crystal; symmetry; case; method; remark; result
TaN; P-6m2; boron diffusing interstitially, in its equilibrium configuration B kicks out a host N atom and occupies its site; r2SCAN+rVV10 on rescaled r2SCAN geometries; "not checked against measurements; the path seems to pass a lower site, so the real barrier is higher; reaching this path from the most stable site may cost more"; "energy barrier to diffusion parallel to the (001) plane uncorrected for zero-point vibrations 0.60 eV; diffusion barrier in the (001) plane with r2SCAN zero-point correction 0.57 eV"
Al₃Ti; I4/mmm; boron diffusing interstitially; RPBE on rescaled r2SCAN geometries; not checked against measurements; "energy barrier to diffusion parallel to the (001) plane uncorrected for zero-point vibrations 1.30 eV; diffusion barrier in the (001) plane with r2SCAN zero-point correction 1.26 eV"
Al₃Nb; I4/mmm; fluorine diffusing interstitially; r2SCAN meta-GGA; "not checked against measurements; a lower path may have been missed; the barrier differs much at the rougher settings that chose the path"; "energy barrier to diffusion parallel to the (001) plane uncorrected for zero-point vibrations 0.43 eV; zero-point-corrected activation energy for migration in the (001) plane 0.41 eV"
Ta₂N; P-31m; oxygen diffusing interstitially; r2SCAN meta-GGA; not checked against measurements; "energy barrier to diffusion parallel to the (001) plane uncorrected for zero-point vibrations 1.25 eV; zero-point-corrected activation energy for migration in the (001) plane 1.23 eV"
Al₃Ru₂; I4/mmm; fluorine diffusing interstitially; RPBE on rescaled r2SCAN geometries; "not checked against measurements; the barrier differs much at the rougher settings that chose the path"; "energy barrier to diffusion parallel to the (001) plane uncorrected for zero-point vibrations 0.53 eV; diffusion barrier in the (001) plane with r2SCAN zero-point correction 0.53 eV"
TiSi₂; Fddd; boron diffusing interstitially, a shortest, b intermediate, c longest; r2SCAN+rVV10 on rescaled r2SCAN geometries; "not checked against measurements; by separate channels that join only at a higher energy"; "energy barrier to diffusion parallel to the (001) plane uncorrected for zero-point vibrations 1.73 eV; diffusion barrier in the (001) plane with r2SCAN zero-point correction 1.69 eV"
AlTi₂C; P6₃/mmc; oxygen diffusing interstitially; PBEsol on rescaled r2SCAN geometries; "not checked against measurements; reaching this path from the most stable site may cost more"; "energy barrier to diffusion parallel to the (001) plane uncorrected for zero-point vibrations 1.27 eV; diffusion barrier in the (001) plane with r2SCAN zero-point correction 1.25 eV"
ZrB₂; P6/mmm; hydrogen diffusing interstitially; r2SCAN+rVV10 on rescaled r2SCAN geometries; not checked against measurements; "energy barrier to diffusion parallel to the (001) plane uncorrected for zero-point vibrations 0.50 eV; diffusion barrier in the (001) plane with r2SCAN zero-point correction 0.46 eV"